When the point defect O_i in ErNaO2 (C2/c) (in the growth that favours it most) is calculated with r2SCAN with HSE06 band edges, the formation energy E_f of the defect with charge +1 for a Fermi level at the top of the valence band is 1.34 eV, the formation energy E_f of the defect with charge 0 for a Fermi level at the top of the valence band is 2.07 eV, the formation energy E_f of the defect with charge -1 for a Fermi level at the top of the valence band is 5.46 eV and the formation energy E_f of the defect with charge -2 for a Fermi level at the top of the valence band is 9.06 eV.
When the (10-11) surface of Mn2Fe(CN)6 (P-31m) (ending in half a plane of N over C, half a plane of N and MnC) is calculated with r2SCAN, the perpendicular relaxation of the outermost nitrogen atoms away from the slab's central plane is -0.08 Å.
When the Sr_Hf-Ta_Hf complex in ordered Hf0.5Zr0.5O2 (Pc) (an ordered alloy) is calculated with HSE06 (remark: Sr_Hf–Ta_Hf(-6) can rearrange into a lower defect; some electrons of Sr_Hf–Ta_Hf(-6) may be the host's own; Sr_Hf–Ta_Hf(-6) may not be converged; some electrons of Ta_Hf(-4) may be the host's own), the binding energy (n-type limit, E_F = E_c, > 0 is attractive) is -0.72 eV.
When the point defect Zr_i in RbZr2(PO4)3 (rubidium zirconium phosphate) (R-3c) is calculated with r2SCAN with HSE06 band edges (remark: further charges may be stable), the (4+/3+) defect level above the top of the valence band is 2.88 eV, the (4+/3+) defect level below the bottom of the conduction band is 3.45 eV, the (3+/+) defect level above the top of the valence band is 4.09 eV, the (3+/+) defect level below the bottom of the conduction band is 2.23 eV, the (+/0) defect level above the top of the valence band is 6.11 eV and the (+/0) defect level below the bottom of the conduction band is 0.21 eV.
We ran r2SCAN with HSE06 band edges on the point defect Ag_La in AgLa3S7Si (P63) and found that its number of unpaired electrons per defect of charge 0 is 0.00, its number of unpaired electrons per defect of charge -1 is 1 and its number of unpaired electrons per defect of charge -2 is 0.00.
We ran r2SCAN+rVV10 with HSE06 band edges on Hg on S's site in MgHg2S3 (Cmc21) (site 8b at 0.16 0.33 0.88, in the growth that favours it most) (remark: further charges may be stable) and found that its defect formation energy at mid-gap is 0.83 eV.
We ran r2SCAN with HSE06 band edges on Si on Ga's site in Sr2GaSbO6 (I4/m) and found that its (+/0) defect level above the top of the valence band is 3.22 eV and its (+/0) defect level below the bottom of the conduction band is 0.01 eV.
When a CuMg4O5(101) slab (I4/mmm) (top layer half a plane of Cu, then O) is calculated with r2SCAN, the average surface stress (f_xx + f_yy)/2 (positive in tension) is 0.1 N/m.
When the point defect Si_B in BaZr(BO3)2 (barium zirconium borate) (R-3) is calculated with r2SCAN with HSE06 band edges, the E_ZPL (hole capture, initial charge 0) is 3.60 eV, the relaxation energy for hole capture in charge state 0 is 2.01 eV, the average phonon energy ⟨ħω⟩ for hole trapping at a defect of charge 0 is 53 meV, the lower bound on the Huang–Rhys factor S for hole capture in charge state 0 is 37.9, the classical NMP hole-capture barrier (initial charge state 0) is 0.31 eV and the peak photon energy emitted if hole capture by the 0 charge state is radiative is 1.58 eV.
We ran HSE06 on the point defect W_i in Aurivillius-phase Bi2O9W2 (Pbcn) (remark: further charges may be stable) and found that its (2+/+) defect level above the top of the valence band is 2.78 eV and its (2+/+) defect level below the bottom of the conduction band is 0.79 eV.
We ran r2SCAN with HSE06 band edges on the point defect As_P in CdP4 (cadmium tetraphosphide) (P21/c) (site 4e at 0.26 0.21 0.75, in the growth that favours it most) and found that its formation energy E_f of the defect with charge 0 for a Fermi level at the top of the valence band is 0.13 eV.
We ran r2SCAN+rVV10 on a (001)-oriented surface of Cs2WS4 (cesium tetrathiotungstate) (Pnma) (top layer Cs, then 2 S, from the bulk band edges) and found that its E_vac − E_VBM is 5.22 eV.
We ran DD-RSH-CAM on interstitial Ta in wolframite-type GaTaO4 (P2/c) and found that its (5+/4+) defect level above the top of the valence band is 4.32 eV, its (5+/4+) defect level below the bottom of the conduction band is 2.03 eV, its (4+/+) defect level above the top of the valence band is 4.65 eV, its (4+/+) defect level below the bottom of the conduction band is 1.70 eV, its (+/0) defect level above the top of the valence band is 5.15 eV and its (+/0) defect level below the bottom of the conduction band is 1.20 eV.
When the point defect Sb_Ge in GeSe2 (germanium diselenide) (Fdd2) (site 16b at 0.12 0.14 -0.02) is calculated with r2SCAN+rVV10 with HSE06 band edges, the zero-phonon line for electron capture in charge state +1 is 1.27 eV, the reorganisation energy λ for electron capture by a centre of charge +1 is 0.56 eV, the average phonon energy ⟨ħω⟩ for electron trapping at a defect of charge +1 is 16 meV, the classical barrier for nonradiative electron capture in the +1 charge state is 0.23 eV, the PL peak position for radiative electron capture by the +1 charge state is 0.71 eV and the FWHM at room temperature of the luminescence from electron capture by a centre of charge +1 is 0.41 eV.
We ran r2SCAN with HSE06 band edges on C on Sb's site in CaCuSb (P63/mmc) (in the growth that favours it most) and found that its formation energy E_f of the defect with charge 0 for a Fermi level at the top of the valence band is 2.75 eV and its formation energy E_f of the defect with charge -1 for a Fermi level at the top of the valence band is 2.75 eV.
We ran r2SCAN on the Sn_Zn-V_O complex in wurtzite zinc oxide (P63mc) and found that its binding energy (Sn_Zn^•• + V_O^× ⇌ (Sn_Zn-V_O)^••, > 0 is attractive) is 1.00 eV.
We ran HSE06 on Si on N's site next to interstitial O in beta-Si3N4 (P63/m) (remark: Si_N–O_i can rearrange into a lower defect; the host may rearrange around O_i(-2)) and found that its binding energy (Si_N^• + O_i′′ ⇌ (Si_N-O_i)′, > 0 is attractive) is 3.25 eV and its binding energy (Si_N′ + O_i′′ ⇌ (Si_N-O_i)′′′, > 0 is attractive) is -0.01 eV.
We ran r2SCAN with HSE06 band edges on the point defect V_O in ordered Mg0.125Cd0.875O (P3m1) (site 1b at 1/3 2/3 0.89) (remark: further charges may be stable; Its formation energy is below zero at every Fermi level, so either the crystal takes up this defect in bulk, or a competing phase that would limit it isn't listed) and found that its E_ZPL (hole capture, initial charge 0) is 0.93 eV, its relaxation energy for hole capture in charge state 0 is 0.37 eV, its average phonon energy ⟨ħω⟩ for hole trapping at a defect of charge 0 is 28 meV, its lower bound on the Huang–Rhys factor S for hole capture in charge state 0 is 13.5, its classical NMP hole-capture barrier (initial charge state 0) is 0.21 eV and its peak photon energy emitted if hole capture by the 0 charge state is radiative is 0.56 eV.
We ran r2SCAN+rVV10 on an AgAsIn2Te2(100) slab (I-4m2) (top layer AgAsIn2Te2, then AgAsIn2Te2) and found that its perpendicular relaxation of the outermost silver atoms away from the slab's central plane is -0.58 Å and its perpendicular relaxation of the outermost arsenic atoms away from the slab's central plane is 0.15 Å.
We ran HSE06 on a random alloy of Ni0.7Mg0.3Au2F8 (P21/c) and found that its computed electronic band gap is 3.91 eV.
We ran HSE06 on a (10-12)-oriented surface of BaAl(BO3)F2 (BABF) (P-62c) (top layer F (out of OF), then O (out of OF) and F, from the bulk band edges) and found that its E_vac − E_VBM is 8.81 eV.
We ran r2SCAN+U on the neutral point defect V_F in F6MgNiSr (P-31c) (F-rich) and found that its change in total magnetic moment is -1 Bohr magnetons.
We ran r2SCAN+rVV10 with HSE06 band edges on the point defect Tm_Mg in trigonal magnesium antimonide (site 1a at 0 0 0) (remark: 4f levels left out) and found that its (+/0) defect level above the top of the valence band is 0.59 eV and its (+/0) defect level below the bottom of the conduction band is 0.03 eV.
When the (10-13) surface of SrAl12O19 (P63/mmc) (ending in Al (out of 3 Al) over half a plane of O and Al3O4, from the bulk band edges) is calculated with r2SCAN, the E_vac − E_VBM is 6.50 eV.
When the point defect Zr_Ac in AcO6TmW (P312) is calculated with r2SCAN with HSE06 band edges (remark: further charges may be stable), the E_ZPL (hole capture, initial charge 0) is 3.67 eV, the relaxation energy for hole capture in charge state 0 is 1.09 eV, the average phonon energy ⟨ħω⟩ for hole trapping at a defect of charge 0 is 75 meV, the lower bound on the Huang–Rhys factor S for hole capture in charge state 0 is 14.4, the classical NMP hole-capture barrier (initial charge state 0) is 1.54 eV and the peak photon energy emitted if hole capture by the 0 charge state is radiative is 2.59 eV.
We ran HSE06 on the Al_Si-Bi_Si complex in diamond cubic silicon and found that its binding energy (p-type limit, E_F = E_v, > 0 is attractive) is 0.66 eV, its binding energy (E_F = E_v + E_g/2, > 0 is attractive) is 0.66 eV, its binding energy (n-type limit, E_F = E_c, > 0 is attractive) is 0.62 eV and its binding energy (neutral pair from neutral constituents, > 0 is attractive) is 1.76 eV.
We ran r2SCAN with HSE06 band edges on the point defect Cl_O in CCuLiO3 (P21/c) (site 4e at 0.14 -0.0 0.32) and found that its number of unpaired electrons per defect of charge +1 is 0.00, its number of unpaired electrons per defect of charge 0 is 1 and its number of unpaired electrons per defect of charge -1 is 0.00.
We ran r2SCAN on a Cu3Sn(010) slab (Cmcm) (top layer Sn, then Cu, 2 Cu, 2 Cu, Cu, Sn, Sn and Cu and, on the other side, top layer Sn, then Cu, 2 Cu, 2 Cu and Cu) and found that its average surface energy is 0.92 J m-2 and its isotropic part of the mean tensile surface stress is 2.5 N/m.
When an AsRuSb(100) slab (Pmn21) (top layer AsRuSb, then AsRuSb, from the bulk band edges) is calculated with r2SCAN, the conduction band minimum below the vacuum level is 4.30 eV.
We ran r2SCAN on a F3Mg3N(110) slab (Pm-3m) (top layer half a plane of Mg2F2, then MgNF) and found that its surface energy is 1.41 J m-2.
When the point defect Pm_Ta in B-tantalum pentoxide is calculated with HSE06 (remark: further charges may be stable; 4f levels left out), the (0/2-) defect level above the top of the valence band is 1.22 eV and the (0/2-) defect level below the bottom of the conduction band is 3.49 eV.
We ran r2SCAN on the (10-14) surface of rhombohedral LaGaO3 (R-3c) (ending in O over LaGaO, from the bulk band edges) and found that its E_vac − E_VBM is 6.74 eV.